KMgMoCl6 (space group P-31c) by r²SCAN+U+rVV10 -> ΔEf -1.81 eV/atom
Ba2Ga2Al3 (space group C2/m) by r2SCAN -> ΔEf -0.35 eV/atom
monoclinic TcP2O7 (space group #4) by r2SCAN -> ΔEf -2.14 eV/atom
monoclinic Tl2In2SnCl6 (space group #12) by r²SCAN+rVV10 -> ΔEf -1.08 eV/atom
rhombohedral Zr2BCl2 (space group #166) by r²SCAN+rVV10 -> ΔEf -1.66 eV/atom
triclinic Rb2Pu3OsO12 (space group #2) by r²SCAN+U -> ΔEf -2.44 eV/atom
Rh5CuZn6 (space group Immm) by r2SCAN -> ΔEf -0.42 eV/atom
Mg2ScTaO6 (space group R3) by r2SCAN -> ΔEf -3.27 eV/atom
Sr2BiSb2 (space group Immm) by r²SCAN+rVV10 -> ΔEf -0.93 eV/atom
tetragonal CeCdBi2 (space group #139) by r²SCAN+rVV10 -> ΔEf -0.55 eV/atom
triclinic Ti7Te12 (space group #2) by r²SCAN+rVV10 -> ΔEf -0.83 eV/atom
orthorhombic WRu5 (space group #38) by r2SCAN -> ΔEf 0.00 eV/atom
triclinic C7H9N2O4P (space group #2) by r²SCAN+rVV10 -> ΔEf -0.57 eV/atom
orthorhombic Sr3Ag8In3 (space group #71) by r2SCAN -> ΔEf -0.26 eV/atom
La2AsTe (space group P4/mmm) by r²SCAN+rVV10 -> ΔEf -1.83 eV/atom
tetragonal LaPoCl (space group #129) by r²SCAN+rVV10 -> ΔEf -2.19 eV/atom
monoclinic Y4PtAsS2 (space group #10) by r2SCAN -> ΔEf -1.87 eV/atom
tetragonal Ta5AlGe2 (space group #140) by r2SCAN -> ΔEf -0.41 eV/atom
monoclinic ZnGa6Al (space group #12) by r2SCAN -> ΔEf 0.09 eV/atom
Sc3RuPt2Ga3 (space group P-62m) by r2SCAN -> ΔEf -1.00 eV/atom
monoclinic Cu2Au8Zn (space group #12) by r2SCAN -> ΔEf -0.06 eV/atom
tetragonal CsOsO4 (space group #88) by r2SCAN -> ΔEf -1.40 eV/atom
tetragonal BaCo2P4 (space group #139) by r2SCAN -> ΔEf -0.68 eV/atom
monoclinic Rb3PaO4 (space group #13) by r2SCAN -> ΔEf -2.62 eV/atom